First-principles data

Formula, Functional, Remark, "d_min(Al–Mo), adsorbate Al to surface Mo [Å]", "d_min(Br–Mo), adsorbate Br to surface Mo [Å]", Aluminum–hydrogen bond length in the adsorbate [Å]
adsorbed AlHBr on Mo(110), rev-vdW-DF2, "a bond is so stretched that an adsorbate may be little more than its pieces; some starts fell apart, so it may be short-lived", 2.61, 2.67, 1.59